{"compound": "tellurium disulfide", "space_group": "P-3m1, #164", "method": "rev-vdW-DF2", "remark": "doubtful: two programs disagree under rev-vdW-DF2", "relative energy E_rel (reference: C2 structure) [meV/atom]": 14.33}